Simulation summary

Compound	Space group	System	Method	Remark	Result
shorted Hf0.5Zr0.5O2-based FeCAP (Pca21 phase, (111) orientation) with Cu(111) electrodes	-	6 cation planes thick, ordered alloy, fcc Cu strained to fit the film, abrupt single-domain model, polarization counted from cubic fluorite, planes counted from the interface that the polarization points away from	r²SCAN+rVV10	not checked against measurements; the electrode is strained by up to 5.7%	out-of-plane polar cation-anion offset in cation plane 1 0.14 Å; out-of-plane polar cation-anion offset in cation plane 2 0.16 Å; out-of-plane polar cation-anion offset in cation plane 3 0.16 Å; out-of-plane polar cation-anion offset in cation plane 4 0.16 Å; out-of-plane polar cation-anion offset in cation plane 5 0.16 Å; out-of-plane polar cation-anion offset in cation plane 6 0.21 Å
wurtzite ZnO	-	Li–N defect pair (LiZn–NO), charge -1, C3v symmetry, local vibrational mode: the 4th highest of 4, in a phonon gap	r2SCAN meta-GGA	-	share of the mode's kinetic energy (on the defect's Li) 0.79; share of the mode's kinetic energy (on a nearby Zn, the higher in share of 2 such) 0.04; share of the mode's kinetic energy (on a nearby Zn, the lower in share of 2 such) 0.04; angle of the motion from the c axis (for the defect's Li) 2 degrees
unimolecular decomposition of NHCl2(g) to NCl2(g) and H(g)	-	-	CCSD(T)//ωB97X-D3(BJ)	not checked against measurements	bond dissociation energy at 0 K 3.37 eV
H-covered AlN(0001)-2×2 with N adatoms	-	reaction Al(CH3)3(g) + H* → Al(CH3)2* + CH4(g) (exchange with a surface group; the molecule's C atom bonds to the surface group's H atom, and the rest of the molecule stays on the surface) at a surface N adatom, 1.00 nm² cell	transition-state theory on ωB97M-V//r²SCAN+rVV10	not checked against measurements	log10 of the rate of crossing the barrier in s⁻¹ (from the gas at 1 Torr, per free site, 1100 °C) 0.6; log10 of the rate of crossing the barrier in s⁻¹ (from the gas at 1 Torr, per free site, 1350 °C) 0.5; log10 of the rate of crossing the barrier in s⁻¹ (from the gas at 1 Torr, per free site, 1600 °C) 0.5; log10 of the rate constant of crossing the barrier in s⁻¹ (from an intermediate, 1100 °C) 7.0; log10 of the rate constant of crossing the barrier in s⁻¹ (from an intermediate, 1350 °C) 7.9; log10 of the rate constant of crossing the barrier in s⁻¹ (from an intermediate, 1600 °C) 8.6
monoclinic HfO2	P21/c	substitutional As on the Hf site (AsHf), charge 0, spin 1/2, about C1 symmetry, nucleus: O with 1 As at 1.79 Å and 2 Hf at 2.13 to 2.18 Å, 1.79 Å from the atom with the most spin	PBEsol on HSE06 geometries	this charge is never the stable one	isotropic ¹⁷O hyperfine coupling a -24.4 MHz; axial ¹⁷O hyperfine coupling b (A∥ = a + 2b) -14.4 MHz; quadrupole coupling eQVzz/h of ¹⁷O -5.69 MHz; net spin on the atom (in its Voronoi cell) 0.084 electrons
WO2F/W(110)	-	-	detailed balance with unit sticking on rev-vdW-DF2	this method missed its lab check on binding energies	log10 of the desorption rate constant in s⁻¹ (200 °C) -36.3; log10 of the desorption rate constant in s⁻¹ (300 °C) -26.8; log10 of the desorption rate constant in s⁻¹ (400 °C) -20.1
zinc- and vanadium-codoped wurtzite AlN, with 8.33% and 4.17% of cation sites occupied, respectively	-	stress-free, one quasi-random Al42Zn4V2N48 cell	DFT-LDA	-	static permittivity perpendicular to c (at fixed strain) 9.06; static permittivity along c (at fixed strain) 10.73
otherwise H-passivated Ge(111) surface	-	reaction Br* + H* → HBr(g) (recombinative desorption) at two neighbouring top atoms (Ge-Br and Ge-H), 1.25 nm² cell	HSE06-D3(BJ)//r²SCAN+rVV10	not checked against measurements	reaction energy (to the separated products) 2.65 eV
gas-phase dissociative electron attachment e⁻ + Se(iPr)Cl → SeCl + iPr⁻	-	-	PBE0-D3(BJ)//ωB97X-D3(BJ)	not checked against measurements	thermochemical threshold energy at 0 K 2.88 eV
gas-phase reaction WO2Br2 → WO2Br + Br	-	-	a collision-limit estimate on ωB97M(2)//PBE0-D3(BJ) with Lindemann falloff	not checked against measurements	log10 of an upper bound on the rate constant in s⁻¹ (300 °C, in 100 Pa of N2) -19.1
β-Si3N4(0001) surface with 6.0 NH2 groups and 6.0 NH groups per nm²	-	etch step (*N)2(*NH)Ge(NH2) + HF(g) + H2O(g) → (*N)2(*NH)GeF + H2O(g) + NH3(g) (HF replacing NH2, with H2O as the proton's relay; Ge in place of the reacting Si atom), 1.50 nm² cell	rev-vdW-DF2//r²SCAN+rVV10	not checked against measurements	co-adsorption energy of both molecules before reaction (negative if bound) -1.28 eV; reaction energy (from the separated reactants to the separated products) -0.59 eV; reaction energy (from the separated reactants to the adsorbed products, before desorption) -1.27 eV; desorption energy of both gaseous products 0.69 eV
α-AlF3(01-12) with one added AlF3 unit	-	ligand transfer F* + Sn(acac)2 → acac* + SnF(acac), which hands acac to the added Al atom (originally bonded to 5 F), 1.92 nm² cell	ωB97M-V//r²SCAN+rVV10	r2SCAN+rVV10 missed its lab check on barriers; a barrierless path may exist; a lower path may exist	activation barrier (from the adsorbed state) 0.10 eV; transition-state energy (relative to the separated reactants) -0.58 eV; reverse barrier (from the adsorbed products) 1.57 eV